{"formula": "TaVFe2SnSb", "sg": "P-4m2", "case": "double counting: fixed, bands: r2scan, kelvin: 600", "xc": "r2SCAN+DMFT at 600 K with a fixed double counting", "magnetic-ion share of the DMFT DOS at the gap edge where that share is smaller (0 if gapless or if a wide band sets the gap) [%]": 0.00}
{"formula": "tellurium trioxide", "sg": "Im-3", "case": "(211) surface", "xc": "r2SCAN", "surface formation energy [J/m^2]": 1.38}
{"formula": "ScTiOsO6", "sg": "P321", "xc": "r2SCAN+U", "V/N [Å^3/atom]": 11.1}
{"formula": "CsRbSc6In6(NO2)2F40", "sg": "Pm", "xc": "r2SCAN", "bulk modulus B_0 [GPa]": 45}
{"formula": "SrCa4Si2", "sg": "I-4m2", "xc": "r2SCAN", "formation energy from the elements [eV/atom]": -0.45}
{"formula": "TaFe3Ru4", "sg": "P-6m2", "xc": "r2SCAN", "V/N [Å^3/atom]": 13.6}
{"formula": "Cu3In2Ga3P2S6", "sg": "I-42m", "xc": "r2SCAN+rVV10", "V/N [Å^3/atom]": 20.1}
{"formula": "rhombohedral iron trifluoride", "xc": "HSE06", "theoretical E_g^dir [eV]": 5.54, "mass per unit volume [g cm⁻³]": 3.36, "experimental value": "density = 3.52 g/cm³ (D0_12)"}
{"formula": "Mn2FeOsO6", "sg": "R3", "xc": "r2SCAN+U", "signed distance to the hull of all other phases (positive above) [meV atom⁻¹]": 11}
{"formula": "GdNbSiN4", "sg": "P21/c", "xc": "r2SCAN+rVV10", "remark": "the magnetic order is undecided", "site magnetic moment (max.) [μ_B]": 6.86, "saturation magnetic polarisation J_s [T]": 0.97, "energy gain of the FM state over the most stable alternative spin configuration [meV per magnetic atom]": 0.0}
{"formula": "CaCu5-type LaCo5", "sg": "P6/mmm", "xc": "r2SCAN", "elastic shear modulus [GPa]": 42, "E [GPa]": 113}
{"formula": "germanium(IV) sulfide", "sg": "P42/nmc", "xc": "r2SCAN+rVV10", "formation energy from the elements [eV/atom]": -0.37, "experimental value": "GeS2 (phase not stated): formation enthalpy = -125.4 kJ/mol, or -0.4332 eV/atom (298 K)"}
{"formula": "Cu2SiO3", "sg": "Cmc21", "xc": "r2SCAN", "formation energy from the elements [eV/atom]": -1.62}
{"formula": "FeRuRhSn", "sg": "F-43m", "xc": "r2SCAN", "bulk modulus B_0 [GPa]": 205}
{"formula": "MnPtO4", "sg": "I41md", "xc": "r2SCAN", "V/N [Å^3/atom]": 10.0}
{"formula": "CuZn2O3", "sg": "P-4m2", "xc": "r2SCAN", "mass per unit volume [g cm⁻³]": 5.84, "signed distance to the hull of all other phases (positive above) [meV atom⁻¹]": 46, "cohesive energy of the solid [eV/atom]": 3.86}